[DFT-PBEsol] CaZnBiH (P3m1): enthalpy of formation = -0.45 eV per atom
[rSCAN] cubic Sr2Au (Fm-3m) (remark: doubtful: it includes the strain energy of another functional's geometry): enthalpy of formation = -0.53 eV per atom